Computed values

* SrRh2Al2(100) surface (P4/nmm), 8.6 Å film: DFT (PBEsol) D(E) averaged from about 0.2 eV below to about 0.2 eV above EF 0.520 states/eV per atom
* TiRuPtAl (P4mm): DFT-LDA D(E) averaged from about 0.4 eV below to about 0.4 eV above EF 0.628 states/eV per atom
* ordered In0.6Ga0.4P(100) surface (C2), 9.0 Å film: DFT (PBEsol) electron affinity 3.62 eV
* Sr3HfFe2O9 (P-3m1), ruthenium atom occupying an iron lattice site (RuFe), 1 in 6: DFT (PBEsol) (remark: doubtful) ΔE_sub 0.86 eV
* InGa3AlSb5 (P1): HSE06 hybrid DFT calculated width of the largest electronic gap close to EF 0.900 eV, calculated occupied-unoccupied gap 0.900 eV
* In2TeSe (P-6m2), As substituting for Te, 12.5% As: PBEsol+D3 (remark: doubtful) cell spin magnetic moment 0.012 μB, maximum spin magnetic moment on a single atom 0.002 μB
* In2Ga2P3As (Amm2), Ti substituting for In, 1 in 8: rVV10 (remark: doubtful: it includes the strain energy of another functional's geometry) ΔE_sub -0.14 eV
* Y6GeP2Se3 (P-1), neutral interstitial selenium (Se(i)), 36-atom cell: HSE06 hybrid DFT D(E) averaged from about 0.4 eV below to about 0.4 eV above EF 0.243 states/eV per atom